crystal	system	functional	remark	result
reaction AlH2(iPr-amd)* → AlH(iPr-amd)* + H* on Al-terminated Ni2Al3(10-11)	iPr-amd: N,N'-diisopropylacetamidinate	rev-vdW-DF2	this method puts whole depositions too far uphill	surface reaction energy ΔE, each adsorbate in its own cell -0.50 eV
*CH$_2$CH(CH$_2$)O → *CH$_2$CH(CH)O + *H over Pt(111)	-	optB88-vdW//rev-vdW-DF2	not checked against measurements	surface reaction energy ΔE, each adsorbate in its own cell 0.66 eV
the reaction CH2NH2* → CH2* + NH2* on Co/Si-terminated CoSi2(110)	-	rev-vdW-DF2	not checked against measurements	surface reaction energy ΔE, each adsorbate in its own cell -0.84 eV
clean AlN(000-1)-2×2 with Al adatoms	reaction NH2N(CH3)2(g) → NH2* + N(CH3)2* (dissociative adsorption; NH2 goes to the N rest atom and N(CH3)2 to the Al adatom) at an adatom and the nearest rest atom (bare Al and bare N), 1.00 nm² cell	HSE06-D3(BJ)//r2SCAN+rVV10	not checked against measurements; a state may be no true minimum	E$_{rxn}$ (product vs. separated reactants) -2.74 eV
the reaction Al(iPr-amd)(C2H5)2* → Al(iPr-amd)(C2H5)* + C2H5* on Al/Cu-terminated η2-CuAl(001) (axes b < c < a)	iPr-amd: N,N'-diisopropylacetamidinate	RPBE//rev-vdW-DF2	this method puts whole depositions too far uphill	surface reaction energy ΔE, each adsorbate in its own cell -1.33 eV
reaction Si(CH3)2(N(C(CH3)(NCH(CH3)2))(CH(CH3)2))* → Si(CH3)(N(C(CH3)(NCH(CH3)2))(CH(CH3)2))* + CH3* on Co(0001)	-	rev-vdW-DF2	not checked against measurements	surface reaction energy ΔE, each adsorbate in its own cell -0.27 eV
hydrogenated amorphous silicon carbide (SiC:H) with 42% H (modelled as Si40C44H60)	reaction Si-H + HBr → Si-Br + H2 of one molecule with one Si-H bond, lowest found in a search over such bonds	r2SCAN+rVV10	this method missed its lab check on reaction energies; the glass is a bond-switching model	energy of reaction (referenced to the free gas and pristine glass, with the byproduct desorbed to the gas phase, negative when favorable) -1.07 eV
Zr$_2$Al$_2$O$_7$ (amorphous)	reaction Zr-O + H2 → Zr-H + H-O of one molecule with one Zr-O bond, at one 2.17 Å bond picked as typical, with the attacked Zr bonded to 7 O, and the leaving O to 1 Al and 2 Zr at angles of 97° and 107° to the bond	rev-vdW-DF2 on r2SCAN+rVV10 geometries	the same calculation in r2SCAN+rVV10 missed its lab check on reaction energies; a learned potential made the glass; other bonds change too; the search is unsure in glasses with a metal; the attacked bond doesn't fully break	ΔE$_r$ with respect to the isolated gas molecule and the empty glass host (exothermic if < 0) 1.84 eV
surface reaction SiH$_2$SiH$_2$(ads) → 2 SiH$_2$(ads) on the Si-terminated (210) face of HfSi (lattice parameters b < c < a)	-	rev-vdW-DF2	not checked against measurements	surface reaction energy ΔE, each adsorbate in its own cell 0.24 eV
amidinate ligand loss from Al(CH$_3$CH(CH$_2$)CH$_3$)2(Me-amd)* to give Al(CH$_3$CH(CH$_2$)CH$_3$)2* and Me-amd* on Al/Ru-terminated RuAl(110)	Me-amd: N,N'-dimethylacetamidinate	r2SCAN+rVV10//rev-vdW-DF2	this method puts whole depositions too far uphill; the slab's lower magnetic state isn't used	surface reaction energy ΔE, each adsorbate in its own cell 0.10 eV
a-SiBCN containing 8 at.% H (Si$_{28}$B$_{24}$N$_{54}$C$_8$H$_{10}$ cell)	reaction Si-N + CH3OH → Si-OCH3 + H-N of one molecule with one Si-N bond, at one 1.77 Å bond picked for a low transition state, with the attacked Si bonded to 3 N and 1 C, and the leaving N to 1 H, 1 B and 1 Si at angles of 108° and 146° to the bond	r2SCAN+rVV10	this method missed its lab check on reaction energies; the glass is a bond-switching model; other bonds change too; this glass's gap and easiest reactions may be those of defects	ΔE$_r$ with respect to the isolated gas molecule and the empty glass host (exothermic if < 0) -1.69 eV
fluorinated anatase TiO$_2$(101) carrying 10.3 F/nm²	ligand transfer F* + AlCl(CH3)2 → CH3* + AlFCl(CH3), which hands CH3 to a top Ti atom (originally bonded to 4 O and 2 F), 1.16 nm² cell	HSE06-D3(BJ)//r2SCAN+rVV10	not checked against measurements	energy change of reaction, separated reactants to products after desorption -0.12 eV; energy change from the separated reactants to the products as adsorbed, desorption not included -0.84 eV; ΔE$_{des}$ of the gaseous product 0.72 eV
the reaction NH* + O* → OH* + N* on Ir(100)	-	RPBE//rev-vdW-DF2	not checked against measurements	surface reaction energy ΔE, each adsorbate in its own cell 0.18 eV
Nb$_2$O$_5$ (amorphous)	reaction Nb-O + CH3OH → Nb-OCH3 + H-O of one molecule with one Nb-O bond, at one 1.83 Å bond picked as typical, with the attacked Nb bonded to 5 O, and the leaving O to 2 Nb at an angle of 136° to the bond	r2SCAN+rVV10	this method missed its lab check on reaction energies; a learned potential made the glass; other bonds change too; the search is unsure in glasses with a metal; the attacked bond doesn't fully break; includes a lasting rearrangement of the glass; the search may have missed a lower form	ΔE$_r$ with respect to the isolated gas molecule and the empty glass host (exothermic if < 0) -0.20 eV
H-free amorphous silicon oxycarbide with 9 at.% C (Si$_{42}$C$_{10}$O$_{64}$ model)	reaction Si-C + HBr → Si-Br + H-C of one molecule with one Si-C bond, at one 1.89 Å bond picked as typical, with the attacked Si bonded to 3 O and 1 C, and the leaving C to 4 Si at angles of 107°, 114° and 117° to the bond	r2SCAN on r2SCAN+rVV10 geometries	the same calculation in r2SCAN+rVV10 missed its lab check on reaction energies; the glass is a bond-switching model; the molecule splits at another bond first	ΔE$_r$ with respect to the isolated gas molecule and the empty glass host (exothermic if < 0) 2.70 eV
GaAs(110) passivated by one OH on each outermost Ga and one H on each outermost As	etch step *Ga + *OH + HCl(g) → *Ga-Cl + H2O(g) (HCl turning OH into H2O), 1.35 nm² cell	ωB97M-V//r2SCAN+rVV10	not checked against measurements; the surface is metastable, as it has a lower form	energy change of reaction, separated reactants to products after desorption -0.84 eV; energy change from the separated reactants to the products as adsorbed, desorption not included -1.24 eV; ΔE$_{des}$ of the gaseous product 0.40 eV
the reaction Si3H8* → SiH3SiH2SiH2* + H* on Si-terminated tetragonal MoSi2(112) precovered with 3.6 (Cp) per nm²	1.65 nm² cell	optB88-vdW//rev-vdW-DF2	not checked against measurements; the layer rearranges into a higher form than its reference, and a lower one may exist; the search may have missed a lower arrangement of the layer	surface reaction energy ΔE, each adsorbate in its own cell 0.02 eV
the reaction BH3* + I* → BH2* + HI* on Mo(321) precovered with 6.3 I per nm²	1.11 nm² cell	optB88-vdW//rev-vdW-DF2	not checked against measurements; an adsorbed state may be short-lived	surface reaction energy ΔE, each adsorbate in its own cell 1.37 eV
SiHN(CH$_3$)$_2$* → N(CH$_3$)$_2$* + SiH* on the Ni/Si-terminated NiSi(010) surface (b < a < c)	-	rev-vdW-DF2	not checked against measurements	surface reaction energy ΔE, each adsorbate in its own cell 0.15 eV
SiClN(CH$_3$)$_2$* → N(CH$_3$)$_2$* + SiCl* on Si-terminated Mo$_5$Si$_3$(110)	-	r2SCAN+rVV10//rev-vdW-DF2	not checked against measurements	surface reaction energy ΔE, each adsorbate in its own cell -0.34 eV
the reaction Ti(CH3)(NH2)Cp2* → Ti(CH3)Cp2* + NH2* on N/Ti-terminated TiN(100)	-	optB88-vdW//rev-vdW-DF2	this method puts whole depositions too far uphill	surface reaction energy ΔE, each adsorbate in its own cell 0.00 eV
TeO$_2$ (amorphous)	reaction Te-O + NH3 → Te-NH2 + H-O of one molecule with one Te-O bond, at one 2.12 Å bond picked for a low product, with the attacked Te bonded to 4 O, and the leaving O to 2 Te at an angle of 141° to the bond	r2SCAN on r2SCAN+rVV10 geometries	the same calculation in r2SCAN+rVV10 missed its lab check on reaction energies; a learned potential made the glass; other bonds change too	ΔE$_r$ with respect to the isolated gas molecule and the empty glass host (exothermic if < 0) 0.23 eV
reaction Ru(CH3C(CH2)CHC(CH2)CH2)(dmpd)* → Ru(dmpd)* + CH3C(CH2)CHC(CH2)CH2* on Ru(10-15)	dmpd: 2,4-dimethylpentadienyl	rev-vdW-DF2	this method puts whole depositions too far uphill	surface reaction energy ΔE, each adsorbate in its own cell -0.89 eV
elementary step Zr(CH$_3$)I$_3$* → ZrI$_3$* + CH$_3$* on the Al-terminated D0₂₃-ZrAl$_3$(110) slab	-	optB88-vdW//rev-vdW-DF2	this method puts whole depositions too far uphill	surface reaction energy ΔE, each adsorbate in its own cell 0.27 eV